| crystal | space group | system | functional | remark | result |
|---|---|---|---|---|---|
| MnPd5 | Amm2 | neutral Mn-on-Pd antisite (site 3 of 3), 36-atom cell | SCAN+rVV10 | - | density of states within about 0.4 eV of the Fermi level 1.001 states/eV per atom; spin polarisation near the Fermi level -1.97 %; net spin moment of the cell 5.536 μB; largest spin moment on one atom 4.147 μB |
| Ti$_3$Ta$_3$C$_4$Si$_2$ | P-3m1 | neutral Ta vacancy defect (Vac$_{Ta}$) (6-fold site), supercell of 48 atoms | HSE12 | - | density of states within about 0.4 eV of the Fermi level 0.218 states/eV per atom |
| Mo$_2$GaC MAX phase | P6$_3$/mmc | Na at the Mo position (Na$_{Mo}$), 1 in every 16 substituted | DFT-HSE06 | - | density of states within about 0.4 eV of the Fermi level 0.393 states/eV per atom |
| HfNb$_6$MoN$_8$ | Pmm2 | Ta at the Nb position (Ta$_{Nb}$) (site 3 of 6), 1 in every 12 substituted | DFT-HSE06 | - | density of states within about 0.4 eV of the Fermi level 0.160 states/eV per atom |
| Ta5CrC6 | P-1 | - | r2SCAN+rVV10 | - | density of states within about 0.4 eV of the Fermi level 0.296 states/eV per atom; spin polarisation near the Fermi level 10.52 %; largest spin moment on one atom 2.341 μB |
| Co2AgCu2 | P3m1 | - | DFT-PBEsol | - | density of states within about 0.4 eV of the Fermi level 0.733 states/eV per atom; spin polarisation near the Fermi level -50.54 %; largest spin moment on one atom 1.668 μB |
| TaSn2 | I4/mcm | neutral Sn-on-Ta antisite, 24-atom cell | DFT-r2SCAN | - | density of states within about 0.4 eV of the Fermi level 0.517 states/eV per atom |
| GdPdCd | P31m | Pt substituting for Pd (next to 6 Cd and 3 Gd), 1 in 9 | DFT-r2SCAN | - | density of states within about 0.4 eV of the Fermi level 0.624 states/eV per atom; spin polarisation near the Fermi level 10.32 %; net spin moment of the cell 67.33 μB; largest spin moment on one atom 6.902 μB |
| GdPt$_2$Si$_2$ | P4/nmm | Co at the Pt position (Co$_{Pt}$) (5-fold site), x_Co = 12.5% | DFT-r2SCAN | - | density of states within about 0.4 eV of the Fermi level 0.457 states/eV per atom; spin polarisation near the Fermi level -2.12 %; net spin moment of the cell 28.75 μB; largest spin moment on one atom 7.118 μB |
| SrMg$_2$In$_9$ | P4/mmm | neutral In vacancy defect (Vac$_{In}$) (site 1 of 4), supercell of 24 atoms | HSE12s | - | density of states within about 0.4 eV of the Fermi level 0.391 states/eV per atom |
| La$_3$Au$_8$Al$_3$ | P-1 | neutral Au vacancy defect (Vac$_{Au}$) (site 3 of 4), supercell of 28 atoms | WC | - | density of states within about 0.4 eV of the Fermi level 0.559 states/eV per atom |
| MgRu$_2$Ge$_2$ | I4/mmm | Mn at the Ru position (Mn$_{Ru}$), 1 in every 10 substituted | DFT-HSE06 | - | density of states within about 0.4 eV of the Fermi level 0.306 states/eV per atom; spin polarisation near the Fermi level -3.31 %; net spin moment of the cell 3.545 μB; largest spin moment on one atom 3.979 μB |
| HfTiCrIr | I4/mmm | - | DFT-PBEsol | - | density of states within about 0.4 eV of the Fermi level 0.817 states/eV per atom; spin polarisation near the Fermi level -15.05 %; shear modulus (Hill average) 79.18 GPa; Young's modulus (Hill average) 207.7 GPa; largest spin moment on one atom 0.604 μB; energy of mixing from Hf2CrIr and Ti2CrIr in the P4/mmm structure 37.56 meV/atom |
| Zr$_4$TiN$_5$ | R-3m | Hf at the Zr position (Hf$_{Zr}$) (site 2 of 2), x_Hf = 8.33% | MVS | - | density of states within about 0.4 eV of the Fermi level 0.345 states/eV per atom |
| IrGa$_2$ | P-62m | Sn at the Ga position (Sn$_{Ga}$) (12-fold site), 1 in every 18 substituted | r2SCAN+SOC | - | density of states within about 0.4 eV of the Fermi level 0.282 states/eV per atom |
| Ba$_5$AuAg$_4$ | P4/mmm | - | DFT-PBEsol | - | density of states within about 0.4 eV of the Fermi level 0.795 states/eV per atom |
| 6R-TaSe2 | R3m | Ge substituting for Se (site 1 of 4), 1 in 16 | rVV10 | doubtful: the cells may differ in a second way, such as a distortion that only some of them made, so their differences needn't come from the stated change | density of states within about 0.4 eV of the Fermi level 0.577 states/eV per atom |
| PVS$_4$ | P-1 | - | rVV10 | - | density of states within about 0.4 eV of the Fermi level 0.368 states/eV per atom; largest spin moment on one atom 1.064 μB |
| V$_6$WSi | Pm-3 | - | mBEEF | - | density of states within about 0.4 eV of the Fermi level 0.902 states/eV per atom |
| D019 Ni$_3$In | - | - | DFT-HSE06 | - | density of states within about 0.4 eV of the Fermi level 0.367 states/eV per atom; spin polarisation near the Fermi level -34.77 %; largest spin moment on one atom 0.671 μB |
| Ta$_3$Ru$_4$Cu | Pmmm | neutral Ru vacancy defect (Vac$_{Ru}$) (next to 2 Cu, 6 Ru and 6 Ta), supercell of 32 atoms | r2SCAN+D3(BJ)-ATM | - | density of states within about 0.4 eV of the Fermi level 0.424 states/eV per atom |
| TaFe4Au | F-43m | neutral Ta vacancy, 24-atom cell | DFT-r2SCAN | - | density of states within about 0.4 eV of the Fermi level 0.635 states/eV per atom; spin polarisation near the Fermi level -35.56 %; net spin moment of the cell 37.43 μB; largest spin moment on one atom 2.625 μB |
| pentaniobium trisilicide | Fmmm | Zn at the Nb position (Zn$_{Nb}$) (site 3 of 3), 1 in every 20 substituted | DFT-r2SCAN | - | density of states within about 0.4 eV of the Fermi level 0.368 states/eV per atom |
| W$_2$RuAl$_5$ | P4/mmm | Ge at the Al position (Ge$_{Al}$) (next to 8 Al and 4 W), 1 in every 20 substituted | DFT (LDA) | - | density of states within about 0.4 eV of the Fermi level 0.638 states/eV per atom |